Simulation summary

phonons alone in r2SCAN, at 300 K predicts that Sr2LaSi4 in No. 71 has an electronic mean free path ℓ at T = 300 K from r²SCAN, with any spin–orbit coupling correction included of 3.9 nm and a resistivity due to electron-phonon scattering at 300 K of 67.63 μΩ cm. a photodiode's simulation (drift-diffusion, with HSE06's gap and AMSET on r2SCAN's bands) predicts that Li4Bi2O5 in No. 2 has a photodetector bandwidth of 0.44 GHz, an efficiency-bandwidth product of 0.44 GHz, a photodiode saturation current density of 31.0 A/cm² and a QE (λ = 248 nm) of 100 %. r2SCAN meta-GGA predicts that Mg2Ir2Ge in Immm has a total magnetic moment per atom of 0.00 μ_B/atom. r2SCAN+rVV10 predicts that HgZnSeS in No. 160 has a volume of 23.9 Å³ per atom.